First-principles data

Se-substituted R3m InGaZnO4 (O-site fraction 1.56%, dopant density 7.7×10²⁰ cm⁻³), Ga and Zn in separate layers, periodic neutral dopants, site beside 1 Ga and 3 Zn, undoped r2SCAN lattice, site symmetry 3m, no SOC
functional: TASK on r²SCAN geometries
remark: not checked against measurements; another form is close in energy, and other methods may prefer it
electron–dopant scattering potential (rms matrix element × cell volume) for states 0.60 Å⁻¹ apart and 1.09 eV from the band edge: 13 eV Å³

BAs (F-43m) with S on 6.25% of the As sites (2.3×10²¹ cm⁻³), periodic array of neutral dopants, at the undoped r2SCAN lattice, no spin-orbit coupling
functional: HSE06 on r²SCAN geometries
remark: not checked against measurements
electron–dopant scattering potential (rms matrix element × cell volume) for states 1.31 Å⁻¹ apart and 0.22 eV from the band edge: 21 eV Å³

In2O3:Re (Ia-3, [Re] = 9.5×10²⁰ cm⁻³, 3.12% of In sites), neutral impurity under periodic boundary conditions, site surrounded by 6 O, site-symmetry group -3, cell held at the undoped r2SCAN lattice, without spin-orbit coupling
functional: DFT (r2SCAN)
remark: not checked against measurements
electron–dopant scattering potential (rms matrix element × cell volume) for states 0.62 Å⁻¹ apart and 1.21 eV from the band edge: 28 eV Å³

MgZnO2 (Pmc21) with F on 6.25% of the O sites (2.6×10²¹ cm⁻³), ordered alloy, periodic array of neutral dopants, site beside 2 Mg and 2 Zn, at the undoped r2SCAN lattice, site symmetry m, no spin-orbit coupling
functional: HSE06 on r²SCAN geometries
remark: not checked against measurements; another form is close in energy, and other methods may prefer it
electron–dopant scattering potential (rms matrix element × cell volume) for states 0.96 Å⁻¹ apart and 1.88 eV from the band edge: 27 eV Å³